DFT results

We ran PBEsol+SOC on BaAgCuZn [R3m] and found that its near-Fermi-level density of states (DOS, window half-width ≈ 0.2 eV) is 0.544 states/eV per atom. We ran DFT (PBEsol) on CaCd2Ag2 [I4/mmm] and found that its near-Fermi-level density of states (DOS, window half-width ≈ 0.2 eV) is 0.457 states/eV per atom, its elastic constant C11 is 45.93 GPa, its elastic constant C12 is 60.89 GPa, its elastic constant C13 is 58.32 GPa, its elastic constant C33 is 94.84 GPa and its elastic constant C44 is 17.55 GPa. We ran hybrid DFT (HSE06) on Cd3In3P3Se2S [Cm] (at 1.5 GPa) (remark: without LO-TO splitting) and found that its ω_max(Γ) is 356 cm⁻¹. When CaP2O6 [C2/m] is calculated with DFT (PBEsol), the average P-site bond length (5 nearest neighbors) is 1.694 Å. When tantalum(IV) oxide [P4_2/mnm] (at the lattice parameters of VO2) is calculated with DFT (r2SCAN), the lowest zone-center optical phonon frequency (negative if imaginary) is -256.5 cm⁻¹. When LaMn2AlGaB [P4mm] is calculated with SevenNet-0 (machine-learned potential), the G_VRH is 55.82 GPa, the Hill Young's modulus EH is 145.2 GPa, the elastic constant C11 is 224.4 GPa, the elastic constant C12 is 35.00 GPa, the elastic constant C13 is 90.99 GPa and the elastic constant C33 is 214.1 GPa. When CaBeSe2 [Cm] is calculated with DFT (PBEsol), the bulk modulus B0 is 46 GPa. We ran PET-OMAD-S+D3(BJ) (machine-learned potential) on LiPbBi [P4/nmm] and found that its average volume per atom is 24.8 Å3/atom. When barium metasilicate [Pm-3m] (at the lattice parameters of SrSiO3) is calculated with hybrid DFT (HSE06) (remark: without LO-TO splitting), the ω_max(Γ) is 632 cm⁻¹. We ran r2SCAN+rVV10 on V3S5Se [Cm] and found that its near-Fermi-level density of states (DOS, window half-width ≈ 0.2 eV) is 0.492 states/eV per atom. We ran hybrid DFT (HSE06) on Sr2TeH2 [I4/mmm] and found that its calculated band-gap energy is 2.38 eV. When InAlPSb [R3m] is calculated with PBEsol+D3(BJ), the near-Fermi-level density of states (DOS, window half-width ≈ 0.2 eV) is 0.067 states/eV per atom. When AgHg2BSe4 [I-4] is calculated with DFT (PBEsol), the bulk modulus B0 is 63 GPa. When HfZr2SnO8 [P-42m] is calculated with RS-DDH, the calculated band-gap energy is 5.94 eV. When TaNb3C4 [Pm-3m] is calculated with DFT (r2SCAN), the calculated density is 9.394 g/cm³, the average nearest-neighbour interatomic distance is 2.239 Å, the unit cell dimension a is 4.477 Å and the average Ta-site bond length (6 nearest neighbors) is 2.239 Å. We ran DFT (r2SCAN) on Ti4AlAg3 [I4/mmm] and found that its formation energy is -0.02 eV atom⁻¹.